Formula & System & Method & Remark & log10 of the reactive sticking coefficient at 300 °C, neglecting site blocking by the layer \\
\hline
Ir(hfac)(CO)2* → Ir(CF3C(O)CC(CF3)O)(CO)2* + H* on Ir(211) + 7.7 NH/nm² & 1.82 nm² cell, hfac: hexafluoroacetylacetonate & harmonic transition-state theory on RPBE//rev-vdW-DF2 & the barrier may be far too high, as the path may not begin at the reactant's lowest pose; may be too fast, as any rise to the separated fragments isn't counted & -32.9 \\
the reaction MoO2Br2* → MoOBr2* + O* on Mo(321) precovered with 10.8 H per nm² & 1.11 nm² cell & harmonic transition-state theory on rev-vdW-DF2 & this method missed its lab check on clean surfaces' barriers; may be too fast, as any rise to the separated fragments isn't counted; further bonds break past the saddle & 0.0 \\
reaction Ru(cod)(CO)3* → Ru(CO)3* + cod* on Ru(0001) precovered with 1.3 cod per nm² & 1.59 nm² cell, cod: 1,5-cyclooctadiene & harmonic transition-state theory on rev-vdW-DF2 & this method missed its lab check on clean surfaces' barriers; only an estimate, as no saddle converged; may be too fast, as any rise to the separated fragments isn't counted & 0.0 \\